{"compound": "amorphous phase of InGaZnO4 (270 K/ps quench)", "system": "metal with a share of the trapped electrons at interstitial H (charge -1; with two electrons trapped on metals)", "method": "r²SCAN ΔSCF", "remark": "not checked against measurements; a learned potential made the glass; most sites may ionize in a larger cell; some sites include a lasting rearrangement of the glass; most sites are probably less stable than at charge +1", "1-standard-deviation spread of the Zn 2p XPS chemical shift over the 7 sites at which that atom is zinc [eV]": 0.38}